Computed values

- clean TiN (100) facet, MoCl5 adsorbed on a full inhibitor layer of phenylphosphonic acid (bound by PhPO3H2 → PC6H6O3* + ½ H2; 4.5 per nm²), less one molecule per cell,, cell footprint 1.78 nm², gas pressure set to 10 Pa: transition-state theory on optB88-vdW//r²SCAN+rVV10 (remark: not checked against measurements; each molecule is taken to wait as the bound ion; the adsorbed precursor is ionized, so this holds only at about one per cell; with estimated vibrations) lg θeq for molecular adsorption at 400 °C, with no reactions considered -0.1
- O-bound bis(tert-butylimido)(dimethylamido)molybdenum fragment from the reaction of Mo(NtBu)2(NMe2)2 with surface O-H (byproduct HNMe2) on amorphous HfO2 having 6.7 OH per nm², H2 adsorbed, cell footprint 2.39 nm², gas pressure set to 10 Pa: transition-state theory on optB88-vdW//r²SCAN+rVV10 (remark: not checked against measurements; one patch of a glass that a learned potential made; the reference surface relaxed to a lower form) lg θeq for molecular adsorption at 250 °C, with no reactions considered -7.4
- clean copper (111) surface, tricarbonyl(1,3-cyclohexadiene)ruthenium adsorbed on a full inhibitor layer of 3-hexyne (bound by hexyne → C6H9* + ½ H2; 2.7 per nm²), less one molecule per cell,, cell footprint 1.48 nm², gas pressure set to 10 Pa: transition-state theory on rev-vdW-DF2//r²SCAN+rVV10 (remark: not checked against measurements; the inhibitors move aside, over an unknown barrier; with estimated vibrations) lg θeq for molecular adsorption at 250 °C, with no reactions considered -8.2
- clean tungsten (110) surface, ZrCl4 adsorbed on a full inhibitor layer of butanethiol (bound by BuSH → C4H9S* + ½ H2; 6.1 per nm²), less one molecule per cell,, cell footprint 1.48 nm², gas pressure set to 10 Pa: transition-state theory on optB88-vdW//r²SCAN+rVV10 (remark: not checked against measurements; it binds more strongly between the inhibitors; rates may be too high at low temperature; the reference layer relaxed to a lower form; with estimated vibrations) lg θeq for molecular adsorption at 250 °C, with no reactions considered -7.2
- amorphous SiO2 with 4.1 OH/nm², bis(hexafluoroacetylacetonato)copper adsorbed on a full inhibitor layer of (dimethylamino)trimethylsilane (bound by SiMe3(NMe2) + H* → SiC3H9* + C2H7N; 2.8 per nm²), less one molecule per cell,, cell footprint 1.45 nm², gas pressure set to 10 Pa: transition-state theory on r²SCAN+rVV10 (remark: not checked against measurements; one patch of a glass that a learned potential made; the slab has a lower form; with estimated vibrations) lg θeq for molecular adsorption at 250 °C, with no reactions considered -5.9